Calculated properties

MgPd5Al4(110) (space group P4/mmm), film thickness 8.6 Å by r2SCAN => mean nearest-neighbour distance 2.559 Å, distance between the top and bottom atomic planes of the slab 6.668 Å, closest atom–atom distance 2.439 Å
La5RuSn2, (010) film, about 12 Å thick (on the ordered crystal's own axes), with Lu for the outermost La by PBEsol => mean nearest-neighbour distance 2.923 Å, vertical height h between the lowest and highest atoms 10.46 Å, separation between a replacement atom and the closest atom in the rest of the thin film 2.620 Å
aluminum niobate(110) (space group C2/c), film thickness 8.6 Å by HSE06 => mean nearest-neighbour distance 1.864 Å, distance between the top and bottom atomic planes of the slab 8.043 Å, closest atom–atom distance 1.823 Å
NiSn4(100) (space group P4/nbm), film thickness 12.5 Å by PBEsol => mean nearest-neighbour distance 2.580 Å, distance between the top and bottom atomic planes of the slab 11.55 Å, closest atom–atom distance 2.513 Å
RhCu2Al3(11-20) (space group P-3m1), film thickness 4.2 Å by r2SCAN => mean nearest-neighbour distance 2.530 Å, distance between the top and bottom atomic planes of the slab 2.224 Å, closest atom–atom distance 2.502 Å
Tl4ZrTe4(110) (space group C2/m), film thickness 16.2 Å by HSE06 => mean nearest-neighbour distance 2.985 Å, distance between the top and bottom atomic planes of the slab 15.28 Å, closest atom–atom distance 2.775 Å
In3SbTe2 (space group Immm), (100) surface, 4.3 Å film by r2SCAN => mean nearest-neighbour distance 2.871 Å, distance between the top and bottom atomic planes of the slab 3.746 Å, closest atom–atom distance 2.842 Å
Sc3BC3, (110) film, about 12 Å thick (on the ordered crystal's own axes), with Mg for the outermost Sc by PBEsol => mean nearest-neighbour distance 1.867 Å, vertical height h between the lowest and highest atoms 9.631 Å, separation between a replacement atom and the closest atom in the rest of the thin film 2.110 Å
calcium zirconate(0001) (space group R-3), film thickness 10.1 Å by HSE06 => mean nearest-neighbour distance 2.094 Å, distance between the top and bottom atomic planes of the slab 8.582 Å, closest atom–atom distance 2.033 Å
KNaSmNbO5 (space group P4/nmm), (100) surface, 8.5 Å film by PBEsol => mean nearest-neighbour distance 2.075 Å, distance between the top and bottom atomic planes of the slab 9.384 Å, closest atom–atom distance 1.795 Å
Mg2Au3Bi(110) (space group P4/mmm), film thickness 9.4 Å by r2SCAN => mean nearest-neighbour distance 2.812 Å, distance between the top and bottom atomic planes of the slab 7.188 Å, closest atom–atom distance 2.728 Å
La2AsSb (space group P4/mmm), (110) surface, 12.6 Å film by r2SCAN => mean nearest-neighbour distance 3.104 Å, distance between the top and bottom atomic planes of the slab 9.938 Å, closest atom–atom distance 2.988 Å
RhNiCu2(11-20) (space group R-3m), film thickness 5.1 Å by r2SCAN => mean nearest-neighbour distance 2.419 Å, distance between the top and bottom atomic planes of the slab 3.885 Å, closest atom–atom distance 2.318 Å
TlCuS (space group P4/nmm), two-dimensional (2D) nanosheet, 2 monolayers by r²SCAN+rVV10 => mean nearest-neighbour distance 2.612 Å, vertical height h between the lowest and highest atoms 14.06 Å
HfZr2Zn3(110) (space group P4/mmm), film thickness 11.6 Å by r2SCAN => mean nearest-neighbour distance 2.851 Å, distance between the top and bottom atomic planes of the slab 9.403 Å, closest atom–atom distance 2.821 Å
tungsten digermanide(101) (space group I4/mmm), film thickness 15.3 Å by r2SCAN => mean nearest-neighbour distance 2.650 Å, distance between the top and bottom atomic planes of the slab 14.33 Å, closest atom–atom distance 2.613 Å
Ca2Au2Al, (100) thin film, about 15 Å thick, orientation given in the ordered crystal's axes, with silver in place of the outermost gold by PBEsol => mean nearest-neighbour distance 2.786 Å, vertical height h between the lowest and highest atoms 12.84 Å, separation between a replacement atom and the closest atom in the rest of the thin film 2.604 Å
LaNi2BiAs(100) (space group P4/nmm), film thickness 8.8 Å by r2SCAN => mean nearest-neighbour distance 2.569 Å, distance between the top and bottom atomic planes of the slab 7.498 Å, closest atom–atom distance 2.313 Å
Ba2MgO3 (space group C2/c), (001) surface, 12.5 Å film by HSE06 => mean nearest-neighbour distance 2.159 Å, distance between the top and bottom atomic planes of the slab 11.21 Å, closest atom–atom distance 1.932 Å
Mg5AgSn4(110) (space group P4/mmm), film thickness 7.0 Å by r2SCAN => mean nearest-neighbour distance 3.039 Å, distance between the top and bottom atomic planes of the slab 5.032 Å, closest atom–atom distance 2.755 Å
Ca2Nb2O7 (space group C2/m), (110) surface, 16.4 Å film by HSE06 => mean nearest-neighbour distance 1.920 Å, distance between the top and bottom atomic planes of the slab 15.45 Å, closest atom–atom distance 1.807 Å
ordered In0.2Al0.8P0.8As0.2(010) (space group Imm2), film thickness 7.9 Å by HSE06 => mean nearest-neighbour distance 2.373 Å, distance between the top and bottom atomic planes of the slab 6.613 Å, closest atom–atom distance 2.329 Å
Ba3Al2Sn2(100) (space group Immm), film thickness 6.9 Å by r2SCAN => mean nearest-neighbour distance 3.042 Å, distance between the top and bottom atomic planes of the slab 4.730 Å, closest atom–atom distance 2.487 Å
ordered TlOCl0.5Br0.5 (space group Pmm2), two-dimensional (2D) nanosheet, 3 monolayers by HSE06+D3 => mean nearest-neighbour distance 2.350 Å, vertical height h between the lowest and highest atoms 23.38 Å, average layer-to-layer distance 8.721 Å
BeZnS2(010) (space group Cm), film thickness 7.2 Å by HSE06 => mean nearest-neighbour distance 2.113 Å, distance between the top and bottom atomic planes of the slab 5.873 Å, closest atom–atom distance 2.017 Å
RuAl3(100) (space group P4_2/mnm), film thickness 9.7 Å by r2SCAN => mean nearest-neighbour distance 2.444 Å, distance between the top and bottom atomic planes of the slab 8.229 Å, closest atom–atom distance 2.406 Å
Li2UTe3 (space group C2/m), (010) surface, 6.4 Å film by PBEsol => mean nearest-neighbour distance 2.859 Å, distance between the top and bottom atomic planes of the slab 4.528 Å, closest atom–atom distance 2.773 Å
BaGeAs2(110) (space group I-42d), film thickness 7.9 Å by HSE06 => mean nearest-neighbour distance 2.574 Å, distance between the top and bottom atomic planes of the slab 6.734 Å, closest atom–atom distance 2.278 Å
ordered Mg0.25Cd0.75S0.5Te0.5(010) (space group Cm), film thickness 10.9 Å by HSE06 => mean nearest-neighbour distance 2.556 Å, distance between the top and bottom atomic planes of the slab 9.552 Å, closest atom–atom distance 2.376 Å
TaCoTe5 (space group Cmcm), two-dimensional (2D) nanosheet, 2 monolayers by r²SCAN+rVV10 => mean nearest-neighbour distance 2.605 Å, vertical height h between the lowest and highest atoms 11.20 Å, average layer-to-layer distance 6.584 Å
ordered Sc0.6Ga0.4N(010) (space group Immm), film thickness 8.9 Å by HSE06 => mean nearest-neighbour distance 2.138 Å, distance between the top and bottom atomic planes of the slab 6.727 Å, closest atom–atom distance 2.100 Å
Sn5S2Se8 (space group C2/m), sheet, 2 layers by HSE06+D3 => mean nearest-neighbour distance 2.645 Å, vertical height h between the lowest and highest atoms 9.531 Å, average layer-to-layer distance 6.333 Å